diamond cubic Si [Fd-3m], Pt on Si's site, charge -1, spin 1/2, about C1 symmetry, nucleus: Si with 4 Si at 2.35 to 2.38 Å, 3.76 Å from the atom with the most spin by r2SCAN on HSE06 geometries (remark: not the lowest state that a search found; the ground state is unsure; rough, as it's sensitive to the k-mesh; the isotropic part lacks core polarization) -> ²⁹Si isotropic hyperfine coupling constant -29.1 MHz, axial spin-dipolar term b of the ²⁹Si A-tensor (A∥ = a_iso + 2b) -3.24 MHz